DFT results

With rev-vdW-DF2, we obtain for Si2Cl6 adsorbed on bare Ru(0001) (coverage 0.99 per nm², intact) (remark: at best metastable, as a reacted form is lower in r2SCAN+rVV10) a shortest interfacial Cl-Ru bond, adsorbate Cl to substrate Ru of 2.61 Å.